DFT results

an isolated pair of neutral S and Zr atoms, lowest electronic state found, relative to the separate atoms / scalar-relativistic LDA (remark: not checked against measurements) / interaction potential at an internuclear distance of 1.8 Å: -4.532 eV / interaction potential at an internuclear distance of 2 Å: -6.749 eV
elementary step Nb(CH3)2Cl2* + * → Nb(CH3)2Cl* + Cl* on NbSi2(10-12) with Si termination / RPBE//rev-vdW-DF2 (remark: this method puts whole depositions too far uphill; the surface itself rearranges) / ΔE_r (each adsorbed species calculated separately): -0.68 eV
bare Cu(111), reaction WCl5 → WCl4* + Cl*, 0.88 nm² cell / optB88-vdW//r2SCAN+rVV10 (remark: not checked against measurements) / reaction energy with the products still adsorbed, referenced to the separated reactants: -2.16 eV
isolated K⁰–Ca⁰ atom pair, pair energy minus the sum of the isolated-atom energies, lowest state found / scalar-relativistic MP2 (remark: not checked against measurements) / interaction potential at an internuclear distance of 0.5 Å: 865.0 eV / interaction potential at an internuclear distance of 0.6 Å: 528.9 eV / interaction potential at an internuclear distance of 0.7 Å: 339.7 eV / interaction potential at an internuclear distance of 0.8 Å: 215.1 eV / interaction potential at an internuclear distance of 0.9 Å: 138.5 eV / interaction potential at an internuclear distance of 1 Å: 94.81 eV
C54 titanium disilicide, Au substituting for Ti paired with a Ti monovacancy, at the lowest point of the migration energy curve / DFT (PBEsol) (remark: a rival form or path lies close; not checked against measurements) / V_rel: -0.9 Å³
a free-standing (111) film of 5 cation layers cut from polar orthorhombic (Pca21) ZrO2, polar axis c, with 1 × (NH2⁻ added on the positive face and H⁺ added on the negative face) per 46 Å² cell / r2SCAN+rVV10 (remark: not checked against measurements) / effective co-ordination number of cation layer 1, counting inwards from the face with positive bound polarisation charge: 6.0 / effective co-ordination number of cation layer 2, counting inwards from the face with positive bound polarisation charge: 6.7 / effective co-ordination number of cation layer 3, counting inwards from the face with positive bound polarisation charge: 6.8 / effective co-ordination number of cation layer 4, counting inwards from the face with positive bound polarisation charge: 6.7 / effective co-ordination number of cation layer 5, counting inwards from the face with positive bound polarisation charge: 5.8
amorphous Si3N4 surface with 4.3 NH2 nm⁻² and 4.3 NH nm⁻², reaction N-H* + SiMe2(C2H4CF3)(NMe2) → N-SiMe2(C2H4CF3)* + HNMe2 (SiMe2(C2H4CF3)(NMe2) = (dimethylamino)dimethyl(3,3,3-trifluoropropyl)silane), 1.16 nm² supercell, gas pressure 10 Pa / transition-state theory on HSE06-D3(BJ)//r2SCAN+rVV10 (remark: r2SCAN+rVV10 missed its lab check on sticking probabilities; its edge-sharing tetrahedra may be unusually reactive; one patch of a glass that a learned potential made; the slab has a lower form) / log10 of net reaction events per site per second at 150 °C, disregarding competing reactions: -10.3 / log10 of net reaction events per site per second at 250 °C, disregarding competing reactions: -9.1 / log10 of net reaction events per site per second at 350 °C, disregarding competing reactions: -8.2 / log10 of net reaction events per site per second at 450 °C, disregarding competing reactions: -7.6
amorphous InGaZnO4, O atom (bonded to 3 In and 1 Zn; 3.79 Å from the defect) at interstitial H (charge -1; as H on metal; nearest metals Ga at 1.6 Å, Zn at 1.8 Å, Ga at 2.9 Å, In at 3.0 Å and Ga at 3.2 Å) / r2SCAN meta-GGA (remark: such values missed their lab check; a learned potential made the glass; usually not the lowest form at this charge) / C_Q(¹⁷O): -3.39 MHz / electric-field-gradient (EFG) asymmetry η: 0.56
otherwise H-terminated Ge(110), reaction SbH3(g) → SbH2* + H* (dissociative adsorption) at two bonded surface atoms (bare Ge and bare Ge), lateral cell area of 1.36 nm² / HSE06-D3(BJ)//r2SCAN+rVV10 (remark: not checked against measurements) / ΔE_ads before reaction (negative if bound): -0.91 eV / energy of the product relative to the separated reactants: -2.27 eV
interstitial Co in amorphous HfO2, +2 charge state, Fermi level at the middle of the gap, averaged over supercells using the most stable site in each / PBEsol on r2SCAN geometries (remark: not checked against measurements; a learned potential made the glass) / solution energy with respect to elemental bulk Co: 1.73 eV / incorporation energy relative to an isolated Co atom: -4.09 eV
amorphous In-Zn-O with In:Zn = 1:3, Zn atom (bonded to 3 O; to 4 O without the defect; 2.13 Å from the defect) at an O vacancy holding one H (charge -1; as H on metal; the missing O was bonded to 1 In and 3 Zn; nearest metals In at 1.4 Å, Zn at 1.8 Å, Zn at 2.1 Å, Zn at 2.7 Å and Zn at 3.3 Å) / HSE06 on r2SCAN geometries (remark: such values missed their lab check; a learned potential made the glass; it may ionize in a larger cell; metals trap two of the electrons, and in HSE06 such forms are almost never as stable as charge +1) / ⁶⁷Zn quadrupolar coupling constant C_Q: 28.0 MHz
polycrystalline bcc W interconnect line with a 0.5 nm nonconducting liner, trench twice as deep as wide, 295 K, diffuse (p = 0) walls, grain length equal to conductor width / PBEsol + spin-orbit coupling + a Boltzmann-Landauer line model (remark: not checked against measurements; some of the line model's inputs missed their lab checks) / linear resistance (R per unit length) of the line in a 8 nm wide trench: 3550 Ω/μm / linear resistance (R per unit length) of the line in a 10 nm wide trench: 1770 Ω/μm / linear resistance (R per unit length) of the line in a 15 nm wide trench: 530 Ω/μm / linear resistance (R per unit length) of the line in a 20 nm wide trench: 233 Ω/μm / linear resistance (R per unit length) of the line in a 50 nm wide trench: 20.2 Ω/μm